Calculated properties

crystal	symmetry	theory	result
Bi4MgO8	P1	r²SCAN	ΔE_hull 101 meV atom⁻¹; cohesive energy 3.95 eV/atom; calculated density 8.10 g cm⁻³; ΔHf (incl. SOC) -1.230 eV/atom
RbKGa2F8	I-4	r²SCAN	effective mass of electrons in the (001) plane 0.65 m0; me* along c 0.63 m0
DyTiGe	P4/nmm	r²SCAN	number of electrons in occupied 4p states per Ge atom 3.3; Ge 4p-band center vs. EF (occupied states) -2.40 eV
Rb3Cd2Br7	I4/mmm	r2SCAN+rVV10	effective mass of electrons in the (001) plane 0.29 m0; me* along c 1.5 m0